Simulation summary

Formula & Space group & Case & Method & Remark & Result \\
\hline
OH on CoSi$_{2}$(110) with mixed Co/Si termination & - & slab area 1.21 × 10⁻¹⁴ cm² per cell & rev-vdW-DF2 & the surface itself rearranges; may be far too high, as forms that rebuild the surface were set aside & work function of the adsorbate-covered surface at 14.0 per nm² 3.70 eV; mean net charge per adsorbate from Bader analysis, coverage 14.0 per nm² -0.77 e \\
AlCo & Pm$\bar{3}$m, No. 221 & isolated 1 nm thick (110) slab, number of atomic layers N = 5 & PBEsol & this method missed its lab check on elements' work functions & electron work function 4.95 eV \\
adlayer of NiCp on Ni/Si-terminated NiSi(010) (axes b < a < c) & - & slab area 1.16 × 10⁻¹⁴ cm² per cell & rev-vdW-DF2 & the surface itself rearranges & work function of the adsorbate-covered surface at 3.5 per nm² 3.91 eV; mean net charge per adsorbate from Bader analysis, coverage 3.5 per nm² -0.58 e \\
Cu & Fm$\bar{3}$m, No. 225 & isolated 3.1 nm thick (111) slab, number of atomic layers N = 15 & RPBE on rescaled r2SCAN geometries & this method missed its lab check on elements' work functions & electron work function 4.58 eV \\
clean (111) surface of platinum & - & full inhibitor layer of acetic acid (bound by AcOH → C2H3O2* + ½ H2), surface cell area 1.67 nm², 7.2 molecules nm⁻² & r2SCAN+rVV10 & - & E$_{vac}$ − E$_{F}$ 3.22 eV \\
ruthenium (10$\bar{1}$0) surface, bare before adsorption, with 2.2 × 10¹⁴ O atoms/cm² adsorbed & - & periodic surface cell, 0.92 nm² in area & RPBE//r2SCAN+rVV10 & r2SCAN+rVV10 missed its lab check on level shifts; r2SCAN+rVV10's magnetism here may be an artefact & φ 4.86 eV; work-function difference, modified minus unmodified surface 0.29 eV \\
one Cu atom on free-standing graphene with a six-atom hole (one ring) whose 6 rim atoms are replaced by N & - & where it lands, in a periodic sheet of 66 atoms & r2SCAN+rVV10 & - & work function on the side with the atom 4.03 eV \\
pseudomorphic Ta on Mo(110) & - & 2 monolayers & r2SCAN+rVV10 & - & E$_{vac}$ − E$_{F}$ 5.18 eV; minimum first-layer–substrate Mo distance 2.78 Å; average Bader charge of the first-layer atoms 0.25 e; absolute Hirshfeld spin moment per atom of the top layer 0.00 Bohr magnetons; top-layer ε$_{d}$ relative to E$_{F}$ 1.28 eV \\
Mo & Im-3m & free-standing 1.26 nm diameter [100] nanowire, 25 atoms per repeat & RPBE on rescaled r2SCAN geometries & this method missed its lab check on elements' work functions & electron work function 4.02 eV \\
pseudomorphic Ni overlayer on Os(0001) & - & 3 ML & r2SCAN+rVV10 & - & E$_{vac}$ − E$_{F}$ 4.37 eV; minimum first-layer–substrate Os distance 2.56 Å; average Bader charge of the first-layer atoms 0.03 e; absolute Hirshfeld spin moment per atom of the top layer 0.89 Bohr magnetons; top-layer ε$_{d}$ relative to E$_{F}$ -1.59 eV \\
W & Im$\bar{3}$m, No. 229 & freestanding nanowire (growth direction [100], diameter 0.62 nm), 6 atoms per period & r2SCAN & this method missed its lab check on elements' work functions & electron work function 3.94 eV \\
N/NiAl(110) with 17.3 N atoms nm⁻² adsorbed on the originally clean surface & - & periodic surface cell, 0.92 nm² in area & r2SCAN+rVV10 & a rebuilt layer, which a real surface needn't reach; this method missed its lab check on level shifts & φ 4.72 eV; work-function difference, modified minus unmodified surface -0.15 eV \\
MoP & P$\bar{6}$m2, No. 187 & freestanding nanowire (growth direction [0001], diameter 0.76 nm), modeled as a periodic Mo$_{5}$P$_{5}$ cell of 10 atoms & PBEsol on rescaled r2SCAN geometries & this method missed its lab check on elements' work functions & electron work function 4.33 eV \\
CN on IrAl(110) with mixed Al/Ir termination & - & slab area 1.02 × 10⁻¹⁴ cm² per cell & rev-vdW-DF2 & at best metastable in rev-vdW-DF2; a forced packing, past saturation & work function of the adsorbate-covered surface at 12.7 per nm² 8.74 eV; mean net charge per adsorbate from Bader analysis, coverage 12.7 per nm² -0.55 e \\
CuAl2 & I4/mcm & free-standing 0.57 nm thick (110) film, 5 atomic layers, both faces Al-terminated and cut 1.35 Å above the next Al layer, with 4.9 Cl atoms/nm² adsorbed in an ordered layer on the top face & RPBE on rescaled r2SCAN geometries & this method missed its lab check on elements' work functions & electron work function W, mean of the top and bottom sides 4.41 eV \\
WSi$_{2}$ & I4/mmm, No. 139 & freestanding nanowire (growth direction [110], diameter 0.58 nm), modeled as a periodic W$_{3}$Si$_{6}$ cell of 9 atoms & r2SCAN & this method missed its lab check on elements' work functions; partly reconstructed from the ideal cut; magnetic here, unlike the bulk, perhaps spuriously & electron work function 4.70 eV \\